Computed values

compound  space group  case  theory  remark  net spin moment [Bohr magnetons per atom]  measured
AsMnSbV  P3m1, #156  -  DFT (PBE)  -  0.92  -
Fe6K2O7  Pnnm, #58  -  DFT (r2SCAN)  -  0.00  -
CaCrO6Y2  R-3, #148  -3% (0001) biaxial strain  DFT (PBE)  -  0.20  -
Co2RuSi  Fm-3m, #225  in the Co2FeSi lattice  PBE+D2  -  0.82  -
KCo2Se2  I4/mmm  at 1.5 GPa  RPBE  doubtful: it relaxed to a cell whose proportions differ from the given one's by over 8%  0.95  -
CoFe  P2/c, #13  -  DFT (PBEsol)  -  2.16  CoFe (Pm-3m): saturation moment per atom 2.4 μB (nearly complete atomic order)
Cs2MnS2  Ibam, #72  [001] axis strained uniaxially by +1.5%  WC  -  1.00  -
F7Na2Ni2Rb  I4/mmm, #139  -  DFT (r2SCAN)  -  0.00  -
CuF4Ga  R-3m, #166  -  DFT (PBE)  -  0.02  -
Ni3Pd4  R-3m, #166  FM ordering  PW91  -  0.51  -
Fe12PdPt3  I4/mmm, #139  [001] axis strained uniaxially by +1%  DFT (PBEsol)  -  2.02  -
La2MoN2O2  P-6m2, #187  -  LAK  -  0.18  -